Calculated properties

Task: estimate the RPBE//rev-vdW-DF2 result for decomposition of SiH2Cl2* to SiH2Cl* + Cl* on Ru/Si-terminated RuSi(110) in the CsCl structure type, preloaded with 14.4 Si/nm² (periodic surface cell of 0.97 square nanometres).
Answer: ETS relative to the gas-phase reactant 1.42 eV